{"formula": "SbSeBr", "sg": "P63mc", "xc": "rev-vdW-DF2", "c33 [GPa]": 28.32, "c44 [GPa]": 10.27, "Poisson's ratio (Hill)": 0.268}
{"formula": "NiMoSb2", "sg": "P63/mmc", "xc": "hybrid DFT (HSE06)", "c33 [GPa]": 230.6, "c44 [GPa]": 123.9, "Poisson's ratio (Hill)": 0.286, "longitudinal sound velocity vl (polycrystalline) [km s⁻¹]": 5.178, "vt (polycrystal) [km s⁻¹]": 2.835, "Debye temperature derived from elastic moduli [K]": 357.4}